DFT results

Formula, Space group, System, Theory, Remark, Sb 3d BE shift referenced to the antimony-on-silicon defect with charge +1 [eV]
diamond cubic Si, No. 227, "Sb-Bi pair (Sb_Si–Bi_Si), charge 0, atom: Sb with 6 Si at 2.52 to 3.20 Å and 1 Bi at 3.14 Å, part of the defect", HSE06 ΔSCF on r2SCAN geometries, "such values missed their lab check, which had only other elements; one k-point can split like atoms by about 0.3 eV", -1.13